First-principles data

| formula | symmetry | case | method | remark | result |
|---|---|---|---|---|---|
| hexagonal BaPtSb | P63/mmc, hexagonal | (10-12) slab | r2SCAN meta-GGA | - | surface energy 0.63 J/m^2 |
| orthorhombic Y3Ni | Pnma, orthorhombic | - | r2SCAN meta-GGA | - | formation energy per atom -0.21 eV per atom |
| PtHfO4 | Cmmm | (010) surface, on: cation | r2SCAN meta-GGA | with the H2O split | adsorption energy for H2O bound to a cationic metal or metalloid centre -1.64 eV; E_ads(H2O) − E_ads(NH3) on a metal or metalloid ion -0.16 eV |
| orthorhombic ZnNb35O36 | Pmmm, orthorhombic | - | r2SCAN meta-GGA | - | mass density 7.19 g cm⁻³; energy relative to competing phases 28 meV atom⁻¹; cohesive energy (E_coh) 6.75 eV per atom; total DOS at the Fermi energy 0.36 per eV per atom |
| rhombohedral MgZrN2 | R-3m, rhombohedral | (10-14) slab | r2SCAN meta-GGA | - | valence band maximum below the vacuum level 4.19 eV |
| monoclinic LaSiO3 | P21/c, monoclinic | (1 0 -4) slab | r2SCAN meta-GGA | - | surface energy 1.01 J/m^2 |
| rhombohedral LuHf2Os6 | R-3m, rhombohedral | (0001) slab | r2SCAN meta-GGA | - | surface energy 2.68 J/m^2 |
| ScHf3TiMoN6 | C2 | - | r2SCAN meta-GGA | - | bulk modulus K 261 GPa |
| monoclinic CaGa2O4 | - | (1 0 -2) slab | r2SCAN meta-GGA | - | surface energy 1.24 J/m^2 |
| cubic Cr3Te4 | I-43m, cubic | - | r2SCAN meta-GGA | - | formation energy per atom -0.40 eV per atom |
| rhombohedral CdCN2 | R-3m, rhombohedral | - | HSE06 hybrid DFT | - | calculated smallest direct gap 3.71 eV; calculated energy gap including spin-orbit interaction 3.63 eV |
| orthorhombic LaRuOsSi2 | Cmme, orthorhombic | - | r2SCAN meta-GGA | - | mean formation energy of a set of vacancies 2.98 eV |
| orthorhombic Tm3BO6 | Cmc21, orthorhombic | (0 2 1) slab | r2SCAN meta-GGA | may be polar | surface energy 1.62 J/m^2 |
| monoclinic FeOsO4 | C2/m, monoclinic | - | r2SCAN meta-GGA | - | mean atomic volume 10.5 Å³/atom |
| B2 TiRu | Pm-3m, cubic | - | r2SCAN meta-GGA | - | shear modulus 118 GPa; elastic modulus (E) 303 GPa |
| orthorhombic MnFe2B | Pnma, orthorhombic | - | r2SCAN meta-GGA | - | mass density 7.14 g cm⁻³; energy relative to competing phases 51 meV atom⁻¹; cohesive energy (E_coh) 4.87 eV per atom; total DOS at the Fermi energy 0.34 per eV per atom |
| (NH4)8IrO4(IO4)7 | P-4 | - | HSE06+D3 | the magnetic order is undecided | magnetic moment per atom 0.03 μB per atom |
| orthorhombic GaAsO4 | C2221, orthorhombic | neutral O monovacancy (V_O) | r2SCAN meta-GGA | - | change in net spin moment caused by a single vacancy 0.00 Bohr magnetons |
| tetragonal SnO | P4/ncc, tetragonal | - | HSE06+D3 | - | magnetic moment per atom 0.00 μB per atom |
| trigonal MnCrHfO7 | P-31c, trigonal | - | r²SCAN+U+rVV10 | - | shear modulus 44 GPa; elastic modulus (E) 107 GPa |
| monoclinic Li6AlTa24Se49 | Cm, monoclinic | - | r²SCAN+rVV10 | - | mean atomic volume 25.5 Å³/atom |
| monoclinic Zr4InN | P2/m, monoclinic | - | HSE06 hybrid DFT | - | calculated VBM–CBM gap 0.00 eV |
| tetragonal Na3Pd13Si2 | P4/mmm, tetragonal | - | r2SCAN meta-GGA | the magnetic order is undecided | largest site-resolved magnetic moment 0.25 Bohr magnetons; volume magnetization μ0M 0.05 T; abs((N_↑ − N_↓)/(N_↑ + N_↓)) at EF 28 %; FM stabilisation energy against the most favourable competing order 0.0 meV per magnetic atom |
| rhombohedral Sr3BeO4 | R-3c, rhombohedral | - | r2SCAN meta-GGA | - | mass density 4.79 g cm⁻³; energy relative to competing phases 5 meV atom⁻¹; cohesive energy (E_coh) 5.54 eV per atom |
| monoclinic PbCuV2O8 | C2/m, monoclinic | - | r²SCAN+U | - | mean atomic volume 13.0 Å³/atom |
| orthorhombic BeAlF5 | Pnma, orthorhombic | (1 0 1) slab | r2SCAN meta-GGA | - | valence band maximum below the vacuum level 9.75 eV |
| hexagonal MgCrN2 | P63/mmc, hexagonal | - | r2SCAN meta-GGA | - | formation energy per atom -0.82 eV per atom |
| orthorhombic HfNb2C3 | Immm, orthorhombic | (1 0 3) slab | r2SCAN meta-GGA | - | surface energy 1.66 J/m^2 |
| Ba8Zr3Ta4O24 | Cmmm | - | a learned potential, on slabs that it relaxed and DFT didn't | - | Wulff-averaged surface energy from slabs optimized by a machine learning interatomic potential without DFT relaxation 1.32 J/m^2; fractional contribution of the dominant facet family to the Wulff surface area, using MLFF-relaxed rather than DFT-relaxed slabs 38 %; equilibrium morphology flatness from MLFF-optimised slabs without DFT re-optimisation 1.02; elongation of the Wulff construction from slabs optimized with a machine learning interatomic potential but not with DFT 1.11; ECS sphericity from MLFF-relaxed slabs without DFT relaxation 0.94 |
| Li2PbSiO4 | I-42m | - | r2SCAN meta-GGA | - | energy gain upon hole self-trapping 0.34 eV; STH level depth 1.48 eV |
| monoclinic CoNi3Si4 | P21/m, monoclinic | (0 1 2) slab | r2SCAN meta-GGA | - | F adsorption energy (r2SCAN) -1.99 eV |
| hexagonal SrMoN2 | P63/mmc, hexagonal | (11-21) slab | r2SCAN meta-GGA | - | work function Φ 2.16 eV |